[LC-ωPBE] BeZn2Hg2Te5 (Pm, monoclinic) (remark: doubtful: it includes the strain energy of another functional's geometry): alloy formation enthalpy from the R3m parent compounds BeZn4Te5 and BeHg4Te5 = 2.381 meV atom⁻¹